## NaNi3S3 (space group P63/m, no. 176)
r2SCAN+rVV10 results
density: 4.43 g/cm³
energy above competing phases: 19 meV/atom
cohesive energy: 4.21 eV/atom
states at Fermi level: 0.09 per eV per atom

## Ni2V4O9 (space group P1, no. 1)
r2SCAN+U results
density: 5.19 g/cm³
energy above competing phases: 22 meV/atom

## La5N4H (space group C2/m, no. 12)
r2SCAN+rVV10 results
density: 6.82 g/cm³
energy above competing phases: 2 meV/atom
cohesive energy: 5.69 eV/atom
states at Fermi level: 0.32 per eV per atom

## KNaMnO2 (space group C2/c)
r2SCAN+U results
density: 2.80 g/cm³
energy above competing phases: 85 meV/atom

## K2SeO4 (space group P21/c, no. 14)
r2SCAN+rVV10 results
density: 3.53 g/cm³
energy above competing phases: 303 meV/atom
cohesive energy: 3.57 eV/atom
experiment: K2SeO4 (orthorhombic, Pnma): density 3066 kg/m³ (298 K)

## Y3GaS6 (space group R3, no. 146)
r2SCAN results
density: 3.75 g/cm³
energy above competing phases: 130 meV/atom
cohesive energy: 5.18 eV/atom

## Tl8S3Cl2 (space group C2/m, no. 12)
r2SCAN+rVV10 results
density: 7.53 g/cm³
energy above competing phases: 54 meV/atom
cohesive energy: 2.97 eV/atom

## cerussite (PbCO3) (space group Pnma, no. 62)
r2SCAN+rVV10 results
density: 6.71 g/cm³
energy above competing phases: -86 meV/atom
cohesive energy: 5.38 eV/atom
experiment: density 6.55 g/cm³ (cerussite, from specific gravity), cohesive energy 4.8884 eV per atom (298 K)

## CuMg2InSe4 (space group I-42m, no. 121)
r2SCAN results
density: 4.43 g/cm³
energy above competing phases: 20 meV/atom
cohesive energy: 3.47 eV/atom

## cubic Ti2C
r2SCAN+rVV10 results
density: 4.50 g/cm³
energy above competing phases: 8 meV/atom
cohesive energy: 6.61 eV/atom
states at Fermi level: 0.38 per eV per atom

## MgTi2N3 (space group Immm, no. 71)
r2SCAN results
density: 4.69 g/cm³
energy above competing phases: 5 meV/atom
cohesive energy: 5.94 eV/atom
states at Fermi level: 0.27 per eV per atom

## Ca3SbN (space group Pm-3m)
r2SCAN+rVV10 results
density: 3.78 g/cm³
energy above competing phases: -136 meV/atom
cohesive energy: 4.18 eV/atom

## Ca5Si2Sb (space group I4/mcm, no. 140)
r2SCAN results
density: 2.82 g/cm³
energy above competing phases: -31 meV/atom
cohesive energy: 3.59 eV/atom
states at Fermi level: 0.07 per eV per atom

## CaNdYBeO5 (space group Pna21, no. 33)
r2SCAN results
density: 5.74 g/cm³
energy above competing phases: -6 meV/atom

## ZnBeO2 (space group Pna21, no. 33)
r2SCAN+rVV10 results
density: 4.94 g/cm³
energy above competing phases: 23 meV/atom
cohesive energy: 5.14 eV/atom

## Mg3Ag7Ga2 (space group I4/mmm, no. 139)
r2SCAN results
density: 7.75 g/cm³
energy above competing phases: 14 meV/atom
cohesive energy: 2.69 eV/atom
states at Fermi level: 0.27 per eV per atom